{"compound": "amorphous gallium zinc oxide with an atomic Ga:Zn ratio of 1:2", "system": "Ga atom (bonded to 4 O; 2.53 Å from the defect) at an O vacancy (charge +2; the missing O was bonded to 1 Ga and 2 Zn; nearest metals Zn at 2.1 Å, Ga at 2.5 Å, Zn at 2.5 Å, Ga at 2.6 Å and Ga at 3.7 Å)", "method": "LAK on r²SCAN geometries", "remark": "such values missed their lab check; a learned potential made the glass; the sign means little, as η is near 1", "quadrupole coupling C_Q of ⁷¹Ga [MHz]": -20.3}
{"compound": "amorphous InGaZnO4 of low density (5.53 g/cm³)", "system": "Ga atom (bonded to 4 O at 1.82 to 1.90 Å), defect-free, quenched sample 6", "method": "HSE06 on r²SCAN geometries", "remark": "such values missed their lab check; a learned potential made the glass", "quadrupole coupling C_Q of ⁷¹Ga [MHz]": 22.2}
{"compound": "amorphous indium gallium oxide with an atomic In:Ga ratio of 1:1", "system": "Ga atom (bonded to 4 O; 3.72 Å from the defect) at an O vacancy (charge 0; the missing O was bonded to 3 In; nearest metals In at 1.8 Å, In at 2.0 Å, In at 2.0 Å, Ga at 3.2 Å and In at 3.6 Å)", "method": "LAK on r²SCAN geometries", "remark": "such values missed their lab check; a learned potential made the glass", "quadrupole coupling C_Q of ⁷¹Ga [MHz]": 18.5}
{"compound": "amorphous indium gallium oxide with an atomic In:Ga ratio of 2:1", "system": "Ga atom (bonded to 5 O at 1.88 to 2.02 Å), sample 2, generated by quenching, no defect introduced", "method": "r²SCAN", "remark": "such values missed their lab check; a learned potential made the glass; the sign means little, as η is near 1", "quadrupole coupling C_Q of ⁷¹Ga [MHz]": 7.0, "field-gradient asymmetry η": 0.96}
{"compound": "amorphous oxide with a metal composition of In:Ga:Zn = 2:2:1", "system": "Ga atom (bonded to 5 O; 3.87 Å from the defect) at interstitial H (charge -1; as H on metal; nearest metals In at 2.0 Å, Ga at 2.1 Å, In at 2.2 Å, Ga at 2.6 Å and Ga at 3.0 Å)", "method": "HSE06 on r²SCAN geometries", "remark": "such values missed their lab check; a learned potential made the glass; usually not the lowest form at this charge", "quadrupole coupling C_Q of ⁷¹Ga [MHz]": -20.3}
{"compound": "amorphous Ga2O3", "system": "Ga atom (bonded to 4 O; to 5 O without the defect; 3.85 Å from the defect) at interstitial H (charge -1; as H on metal; nearest metals Ga at 1.6 Å, Ga at 1.7 Å, Ga at 2.5 Å, Ga at 2.6 Å and Ga at 3.2 Å)", "method": "LAK on r²SCAN geometries", "remark": "such values missed their lab check; a learned potential made the glass; usually not the lowest form at this charge", "quadrupole coupling C_Q of ⁷¹Ga [MHz]": 15.5}
{"compound": "amorphous gallium zinc oxide with an atomic Ga:Zn ratio of 2:1", "system": "Ga atom (bonded to 5 O; to 4 O without the defect; 2.50 Å from the defect) at interstitial H (charge -1; as a hydroxyl; nearest metals Ga at 2.4 Å, Ga at 2.4 Å, Ga at 2.5 Å, Ga at 2.5 Å and Ga at 2.6 Å)", "method": "r²SCAN", "remark": "such values missed their lab check; a learned potential made the glass; metals trap two of the electrons, and in HSE06 such forms are almost never as stable as charge +1", "quadrupole coupling C_Q of ⁷¹Ga [MHz]": 19.9, "field-gradient asymmetry η": 0.34}
{"compound": "amorphous oxide with a metal composition of In:Ga:Zn = 1:1:4", "system": "Ga atom (bonded to 4 O; 3.89 Å from the defect) at interstitial H (charge -1; as a hydroxyl; nearest metals Zn at 2.2 Å, Zn at 2.3 Å, In at 2.5 Å, Zn at 2.7 Å and Zn at 2.9 Å)", "method": "r²SCAN", "remark": "such values missed their lab check; a learned potential made the glass; metals trap two of the electrons, and in HSE06 such forms are almost never as stable as charge +1; includes a lasting rearrangement of the glass", "quadrupole coupling C_Q of ⁷¹Ga [MHz]": 14.6, "field-gradient asymmetry η": 0.87}
{"compound": "amorphous gallium zinc oxide with an atomic Ga:Zn ratio of 5:1", "system": "Ga atom (bonded to 4 O; 3.91 Å from the defect) at an O vacancy holding one H (charge -1; as H on metal; the missing O was bonded to 3 Ga; nearest metals Ga at 1.5 Å, Ga at 1.7 Å, Ga at 2.1 Å, Ga at 3.2 Å and Ga at 3.4 Å)", "method": "r²SCAN", "remark": "such values missed their lab check; a learned potential made the glass; metals trap two of the electrons, and in HSE06 such forms are almost never as stable as charge +1", "quadrupole coupling C_Q of ⁷¹Ga [MHz]": -6.8, "field-gradient asymmetry η": 0.54}
{"compound": "amorphous In-Ga-Zn oxide (In:Ga:Zn = 1:2:1)", "system": "Ga atom (bonded to 5 O; 3.72 Å from the defect) at interstitial H (charge -1; as a hydroxyl; nearest metals Ga at 2.4 Å, In at 2.5 Å, Ga at 3.0 Å, In at 3.3 Å and Ga at 3.3 Å)", "method": "r²SCAN", "remark": "such values missed their lab check; a learned potential made the glass; metals trap two of the electrons, and in HSE06 such forms are almost never as stable as charge +1; includes a lasting rearrangement of the glass", "quadrupole coupling C_Q of ⁷¹Ga [MHz]": -21.6, "field-gradient asymmetry η": 0.62}
{"compound": "amorphous oxide with a metal composition of In:Ga:Zn = 1:3:2", "system": "Ga atom (neighbours O at 1.81, 1.81, 1.85 and 1.94 Å; nearest metal Ga at 2.99 Å; 1.97 Å from the defect) at an O vacancy (charge +2; the missing O was bonded to 2 In and 1 Ga; nearest metals Ga at 2.0 Å, Ga at 2.4 Å, In at 2.4 Å, In at 3.0 Å and Ga at 3.0 Å)", "method": "HSE06 on r²SCAN geometries", "remark": "such values missed their lab check; a learned potential made the glass; includes a lasting rearrangement of the glass", "quadrupole coupling C_Q of ⁷¹Ga [MHz]": 19.4, "field-gradient asymmetry η": 0.33}
{"compound": "amorphous indium gallium oxide with an atomic In:Ga ratio of 1:5", "system": "Ga atom (bonded to 5 O; 2.39 Å from the defect) at an O vacancy holding two H (charge +2; as one H on metal and a hydroxyl; the missing O was bonded to 1 In and 3 Ga; nearest metals Ga at 1.9 Å, Ga at 2.2 Å, Ga at 2.3 Å, In at 2.5 Å and Ga at 3.6 Å)", "method": "r²SCAN", "remark": "such values missed their lab check; a learned potential made the glass", "quadrupole coupling C_Q of ⁷¹Ga [MHz]": -29.5, "field-gradient asymmetry η": 0.59}